Calculated properties

Within HSE06, Sn4ZnS5 in I4/mmm is found to have a calculated energy band gap of 0.5 eV.